Calculated properties

- CaNi2O4 (P21/m, #11): r2SCAN+U theoretical least direct gap 0.69 eV
- Bi2Th3O7Se2 (P-3m1, #164): r2SCAN+rVV10 density 9.18 g/cm³, energy above competing phases 23 meV/atom, cohesive energy 6.52 eV/atom
- HfVO3 (R3c, #161): r2SCAN+U formation energy -3.16 eV per atom
- YNiPt (P63/mmc, #194): r2SCAN meta-GGA volume 18.9 Å³ per atom
- BaNd2NiO5 (Immm, #71): PBEsol+DMFT at 600 K (remark: 4f levels left out) magnetic ions' share of the states at the poorer edge of that gap 0.0 %
- Sc2O2Se (P63/mmc): r2SCAN meta-GGA density 4.66 g/cm³, energy above competing phases 0 meV/atom, cohesive energy 6.48 eV/atom
- LaTi2Ge2 (I4/mmm, #139): r2SCAN+rVV10 formation energy -0.79 eV per atom
- Ti2WB2P2 (P63/mmc, #194), without spin polarization: r2SCAN meta-GGA shear modulus 176 GPa, Young's modulus 414 GPa
- Y3Pt2P2 (R-3m): r2SCAN+rVV10 magnetic moment 0.00 μB per atom
- CsMnFe2F9 (Cmmm, #65): r2SCAN meta-GGA largest atomic moment 3.93 μB, magnetisation 0.30 T, size of the spin polarisation at Fermi level 100 %, lead of parallel spins over the best other order -64 meV per magnetic atom
- KLiAl2S4 (I-4, #82): r2SCAN meta-GGA formation energy -1.41 eV per atom
- ZrSnS4 (P2/m, #10): HSE06 hybrid DFT theoretical band gap 0.77 eV